HSE06 run on a C vacancy with added H near the interface of SiO2 on the polar faces of 4H-SiC, 3.8 Å into the 4H-SiC from interface 1, the Si face, (0001), of 4H-SiC against SiO2 (remark: one site in one model; this method missed its lab check) finished: Fermi level above the 4H-SiC VBM at which charge states +3 and +1 have equal formation energy = 0.60 eV, Fermi level above the 4H-SiC VBM at which charge states +1 and 0 have equal formation energy = 1.91 eV
ωB97M-V/SMD//B3LYP-D4 run on acid hydrolysis of the Al–N bond in the AlN cluster model AlCl2(H2O)-NHAl(OH)2(H2O) by aqueous H3O⁺, 3 further explicit waters, etchant at 1 mol/L, hydrolysis (remark: this method missed its lab check; the metal has fewer neighbors than in many solids, so may react far more easily than its film; the metal may hold too few waters; ωB97M-V's barriers on metals are below measured ones; forms with a further bridge, which can be much lower, were left out) finished: effective activation Gibbs energy at 25 °C (maximum rise above the lowest preceding minimum, reactants included) = 40.4 kJ/mol, log10(k_Eyring/s⁻¹) per bond at 25 °C with 1 mol/L etchant = 5.7